With TASK, we obtain for substitutional germanium (Ge_Ga) with additional hydrogen near the a-Al₂O₃/a-InGa₃Zn₂O₈ heterointerface (2.1 Å into the a-InGa₃Zn₂O₈ from interface 1) (remark: one site in one model; a metastable level in HSE06; includes a wider rearrangement of the stack; the same calculation in HSE06 missed its lab check) a Fermi level above the amorphous InGa₃Zn₂O₈ VBM at which charge states +1 and 0 have equal formation energy of 1.38 eV.